Simulation summary

Experiment gives HgTe (F-43m) an ionisation energy of 5.5 eV (photoelectric threshold). We ran r2SCAN+rVV10 on a HgTe(110) slab (space group F-43m, No. 216) and found that its E_vac − E_VBM is 5.02 eV.
We ran r2SCAN on a HoO₆Pr₃(111) slab (space group Ia-3, No. 206) (remark: 4f levels left out) and found that its E_vac − E_VBM is 5.24 eV.
We ran r2SCAN on the (001) surface of B₂CaO₄(I) and found that its E_vac − E_VBM is 6.49 eV.
We ran r2SCAN on an Ag₂HgS₂Se₂Si(100) slab (space group C2, No. 5) and found that its E_vac − E_VBM is 5.13 eV.
We ran r2SCAN on the (110) surface of MgGeP2 (space group I-42d) and found that its E_vac − E_VBM is 5.66 eV.
We ran r2SCAN+rVV10 on a brucite H₂MgO₂(0001) slab (space group P-3m1, No. 164) and found that its E_vac − E_VBM is 4.73 eV.
When the (11-20) surface of Ba4RuO6 (space group R-3c) is calculated with r2SCAN, the E_vac − E_VBM is 1.73 eV.
When the (001) surface of Ba2ErO3Cl (space group P4/nmm) is calculated with r2SCAN (remark: 4f levels left out), the E_vac − E_VBM is 5.87 eV.
When a S₃SeZn₄(102) slab (space group I-42m, No. 121) is calculated with r2SCAN, the E_vac − E_VBM is 6.22 eV.
We ran r2SCAN+rVV10 on the (100) surface of RhSbTe (space group P213) and found that its E_vac − E_VBM is 4.92 eV.
When a SSb₂Se₂(0001) slab (space group R-3m, No. 166) is calculated with r2SCAN+rVV10, the E_vac − E_VBM is 5.41 eV.
We ran r2SCAN+rVV10 on a chalcopyrite AgAlSe₂(110) slab and found that its E_vac − E_VBM is 6.11 eV.
When a β-CrHgO₄(112) slab (spin-restricted) is calculated with r2SCAN, the E_vac − E_VBM is 7.54 eV.
When a BaNO₂Ta(201) slab (space group P4/mmm, No. 123) is calculated with r2SCAN+rVV10, the E_vac − E_VBM is 4.60 eV.
When an O₁₂P₂SScTa(010) slab (space group Cc, No. 9) is calculated with r2SCAN, the E_vac − E_VBM is 8.13 eV.
When a Ba₃N₃Os(0001) slab (space group P6₃/m, No. 176) is calculated with r2SCAN, the E_vac − E_VBM is 2.34 eV.
We ran r2SCAN+rVV10 on the (001) surface of α-Cs2MoO4 (space group Pnma) and found that its E_vac − E_VBM is 5.72 eV.
When a Ruddlesden–Popper Ba₃O₇Zr₂(001) slab is calculated with r2SCAN+rVV10, the E_vac − E_VBM is 4.10 eV.
We ran r2SCAN on a P₂Se₆Sr₂(100) slab (space group P2₁/c, No. 14) and found that its E_vac − E_VBM is 5.67 eV.
We ran r2SCAN on a Cd₄S₃Te(102) slab (space group I-42m, No. 121) and found that its E_vac − E_VBM is 5.98 eV.
We ran r2SCAN on an Ag₂CdGeS₄(010) slab (space group Pmn2₁, No. 31) and found that its E_vac − E_VBM is 5.70 eV.
We ran r2SCAN on an In₂MgN₂(10-14) slab (space group R-3m, No. 166) and found that its E_vac − E_VBM is 4.07 eV.
When a B₈NbP₈Si₁₅(100) slab (space group C2, No. 5) is calculated with r2SCAN, the E_vac − E_VBM is 4.88 eV.
We ran r2SCAN on a Li₂N₂Ti(0001) slab (space group P-3m1, No. 164) and found that its E_vac − E_VBM is 2.07 eV.